Computed values

an O vacancy with added 2 H near the interface of amorphous Al2O3 on amorphous SiO2, 2.1 Å into the amorphous Al2O3 from interface 1 by HISS (remark: one site in one model; shallow levels aren't counted; the passivant doesn't stay bonded at the defect) => stable charge with the Fermi level at the VBM of amorphous Al2O3 4 e, stable charge with the Fermi level at the CBM of amorphous Al2O3 0.00 e